Simulation summary

compound, space group, theory, remark, energy of formation [eV per atom]
ordered BiSbSTe1.5Se0.5, Cm, rVV10, -, -0.24
InHCl2, R-3m, PBEsol, -, -0.64
WHfS2Te2, P-6m2, rVV10, -, -0.73
ordered Ga0.4Al0.2In0.4As, R3m, TM, -, -0.25
zirconium monoarsenide (ZrAs), R3m, HSE06, doubtful: it includes the strain energy of another functional's geometry, -1.31
WPt2Ni, I4/mmm, HSE06, doubtful: it includes the strain energy of another functional's geometry, -0.26
digallium pentatelluride (Ga2Te5), I4/m, PBEsol, -, -0.22
LaPdIn2Si, Imm2, PBEsol, -, -0.58